{"compound": "hexagonal Br9 Cs3 In2", "space_group": "P63/mmc", "system": "(10-10) surface, top layer a half-occupied layer of Cs, then Br, from the bulk band edges", "method": "HSE", "EA [eV]": 3.4}
{"compound": "triclinic B9 Rb4 S9", "space_group": "P-1", "system": "(001) surface, top layer Rb, then S, from the bulk band edges", "method": "r²SCAN", "EA [eV]": 0.9}
{"compound": "monoclinic Co1 O6 Ru1 Y2", "space_group": "P21/c", "system": "(010) surface, top layer a half-occupied layer of O, then a half-occupied layer of O and Y, from the bulk band edges", "method": "r2SCAN+U", "EA [eV]": 4.7}
{"compound": "rhombohedral Ba2 O6 Sr1 W1", "space_group": "R-3", "system": "(01-12) surface, top layer 2 O, then SrW, from the bulk band edges", "method": "HSE", "EA [eV]": 1.8}
{"compound": "SnPO3F", "space_group": "P21/c", "system": "(010) surface, ending in OF over Sn, from the bulk band edges", "method": "r2SCAN+rVV10", "EA [eV]": 2.8}
{"compound": "SrCu2(BO3)2", "space_group": "I-42m", "system": "(101) surface, ending in CuO2 over O, from the bulk band edges", "method": "r²SCAN", "EA [eV]": 3.7}
{"compound": "tetragonal Ag2 Mg1 S4 Sn1", "space_group": "I-4", "system": "(112) surface, top layer a half-occupied layer of S, then Ag2MgSn, from the bulk band edges", "method": "HSE", "EA [eV]": 5.7}
{"compound": "trigonal As2 Mg2 Sr1", "space_group": "P-3m1", "system": "(10-12) surface, top layer As, then Mg, from the bulk band edges", "method": "r2SCAN+rVV10", "EA [eV]": 2.9}
{"compound": "RbCrI3", "space_group": "C2/c", "system": "(001) surface, ending in Rb over 2 I, from the bulk band edges", "method": "r2SCAN+U+rVV10", "EA [eV]": 3.7}
{"compound": "ilmenite-type ZnGeO3", "space_group": "R-3", "system": "(10-14) surface, top layer O, then 2 O, from the bulk band edges", "method": "HSE", "EA [eV]": 4.4}
{"compound": "half-Heusler ScNiBi", "space_group": "F-43m", "system": "(100) surface, ending in half a plane of Ni over ScBi, from the bulk band edges", "method": "r²SCAN", "EA [eV]": 3.4}
{"compound": "Ca4NiO6", "space_group": "R-3c", "system": "(10-11) surface, ending in half a plane of Ni over O, from the bulk band edges", "method": "r2SCAN+U", "EA [eV]": 4.1}
{"compound": "monoclinic Ag2 Cd1 Se2 Si1 Te2", "space_group": "C2", "system": "(001) surface, top layer a half-occupied layer of Cd, then Te, from the bulk band edges", "method": "HSE", "EA [eV]": 4.4}
{"compound": "Sr2FeTaO6", "space_group": "P21/c", "system": "(001) surface, ending in Sr2O2 over 2 O, from the bulk band edges", "method": "r2SCAN+U", "EA [eV]": 1.3}
{"compound": "rhombohedral Ga2 Ni1 O6 Sn1", "space_group": "R3", "system": "(11-20) surface, top layer O, then O and O, from the bulk band edges", "method": "r2SCAN+U", "EA [eV]": 5.7}
{"compound": "Ru2SeS3", "space_group": "P21", "system": "(001) surface, ending in SeS over 2 Ru, from the bulk band edges", "method": "HSE", "EA [eV]": 4.3}
{"compound": "monoclinic O4 Y2", "space_group": "C2/m", "system": "(001) surface, top layer O, then Y, from the bulk band edges", "method": "HSE", "EA [eV]": 0.8}
{"compound": "cubic Al4 Mn3 O12 Y1", "space_group": "Im-3", "system": "(211) surface, top layer O, then MnAl (out of YMnAl2) and O, from the bulk band edges", "method": "HSE", "EA [eV]": 3.6}
{"compound": "C13H14Cl2N2Pb", "space_group": "P21/m", "system": "(10-1) surface, ending in Pb over 2 H, from the bulk band edges", "method": "r2SCAN+rVV10", "EA [eV]": 2.2}
{"compound": "rhombohedral Hf1 Mo1 O6 V2", "space_group": "R3", "system": "(11-20) surface, top layer O, then O, O and HfV2Mo, from the bulk band edges", "method": "r2SCAN+U", "EA [eV]": 3.7}
{"compound": "monoclinic KErW2O8", "system": "(110) surface, top layer O, then 2 O, from the bulk band edges", "method": "HSE", "remark": "4f levels left out", "EA [eV]": 2.9}
{"compound": "monoclinic F6 Hf1 V1", "space_group": "C2/m", "system": "(100) surface, top layer a half-occupied layer of F, then 2 F and HfV, from the bulk band edges", "method": "HSE", "EA [eV]": 2.0}
{"compound": "tetragonal Ba8 O24 Ti7 Zr1", "space_group": "I4mm", "system": "(110) surface, top layer a half-occupied layer of O, then Ba4Ti4O4, from the bulk band edges", "method": "HSE", "EA [eV]": 2.6}
{"compound": "tetragonal Al1 F4 Rb1", "space_group": "P4/mbm", "system": "(101) surface, top layer a half-occupied layer of F, then a half-occupied layer of F, RbAl, 2 F, 2 F and RbAl, from the bulk band edges", "method": "r²SCAN", "EA [eV]": 0.9}
{"compound": "cubic Bi1 Cs2 F6 Rb1", "space_group": "Fm-3m", "system": "(110) surface, top layer 2 F, then Cs2RbBiF2, from the bulk band edges", "method": "r²SCAN", "EA [eV]": 0.4}
{"compound": "Bi2Te2O7", "space_group": "C2/m", "system": "(001) surface, ending in half a plane of O over Te, from the bulk band edges", "method": "HSE", "EA [eV]": 2.1}
{"compound": "rhombohedral Cd1 Mg1 O2", "space_group": "R-3m", "system": "(10-17) surface, top layer a half-occupied layer of O, then Mg, from the bulk band edges", "method": "HSE", "EA [eV]": 3.5}
{"compound": "tetragonal Al1 Ga3 P4", "space_group": "I-42m", "system": "(110) surface, top layer Ga2P2, then GaAlP2, from the bulk band edges", "method": "HSE", "EA [eV]": 3.6}
{"compound": "TiSnO4", "space_group": "Cmmm", "system": "(110) surface, ending in O over Sn, from the bulk band edges", "method": "r²SCAN", "EA [eV]": 6.2}
{"compound": "monoclinic Ba1 O5 Ti2", "space_group": "C2", "system": "(100) surface, top layer O, then Ba, from the bulk band edges", "method": "r²SCAN", "EA [eV]": 3.6}
{"compound": "tetragonal Bi1 O1 S1", "space_group": "I4/mmm", "system": "(103) surface, top layer O, then S, from the bulk band edges", "method": "r2SCAN+rVV10", "EA [eV]": 4.6}
{"compound": "monoclinic Ba1 F7 Fe1 Mn1", "space_group": "P21/c", "system": "(011) surface, top layer F, then F, a half-occupied layer of F and BaFeF, from the bulk band edges", "method": "r2SCAN+U", "EA [eV]": 4.5}